Sr2OClF in C2/m
functional: r2SCAN
hole effective mass along [010]: 3.3 mₑ
m$_h$* along a: 27 mₑ

Mg$_2$Fe$_3$Sb in R-3m, #166
functional: r2SCAN
average QTAIM charge of Mg: 1.56 e
average QTAIM charge of Fe: -0.63 e
average QTAIM charge of Sb: -1.25 e

La$_2$SiTe in P6$_3$/mmc, #194
functional: r²SCAN+rVV10
ε$_2$^inter(3 eV): 9.0
ε$_2$^inter(5 eV): 8.0

Sr$_8$Ga$_2$Al in C2/m, #12
functional: r2SCAN
density of electronic states at ε$_F$: 0.32 per eV per atom